First-principles data

r2SCAN+rVV10 gives monoclinic Fr2 Pa1 Po3 (space group C2/m, monoclinic) an occupation n_6d per Pa atom of 2.4, a normalized first moment of the occupied Pa 6d projected density of states about the VBM of -2.80 eV, an occupation n_5f per Pa atom of 1.8, a normalized first moment of the occupied Pa 5f projected density of states about the VBM of -0.50 eV, an occupation n_6p per Po atom of 4.7 and a normalized first moment of the occupied Po 6p projected density of states about the VBM of -1.80 eV.
r2SCAN+U predicts that cubic Ba1 O4 Pu2 (space group Fd-3m, cubic) has an occupation n_2p per O atom of 4.9 and a normalized first moment of the occupied O 2p projected density of states about the VBM of -4.32 eV.